r2SCAN run on S at the Σ5(001) twist GB in fcc Ir, 1.35 solute atoms/nm² (remark: this method missed its lab check) finished: min. E_seg, E(most stable segregation site) − E(most stable site in bulk Ir) = -1.75 eV